Task: estimate the HSE06 result for a defect pair of a substitutional Be dopant and a substitutional Si dopant in cubic C (carbon) (No. 227) (charge -1, spin 1/2, about C3v symmetry, nucleus: C with 4 C at 1.52 to 1.55 Å, 2.66 Å from the atom with the most spin, mean of 3 alike).
Answer: smallest-magnitude principal value of the ¹³C hyperfine tensor 8.03 MHz, A(¹³C) principal value (second largest in magnitude) 8.12 MHz, largest-magnitude principal value of the ¹³C hyperfine tensor 13.4 MHz and core-polarization correction to the ¹³C Fermi-contact hyperfine coupling -1.56 MHz

Q: What does HSE06 give for Mo at the Si position in 4H-silicon carbide (No. 186) (4H polytype, charge +1, spin 1/2, on the quasi-cubic site of Si, about Cs symmetry, nucleus: C with 3 Si at 1.88 to 1.92 Å and 1 Mo at 1.97 Å, 1.97 Å from the atom with the most spin)?
A: The smallest-magnitude principal value of the ¹³C hyperfine tensor is -10.7 MHz, the A(¹³C) principal value (second largest in magnitude) is -13.8 MHz, the largest-magnitude principal value of the ¹³C hyperfine tensor is -16.1 MHz and the core-polarization correction to the ¹³C Fermi-contact hyperfine coupling is 1.94 MHz.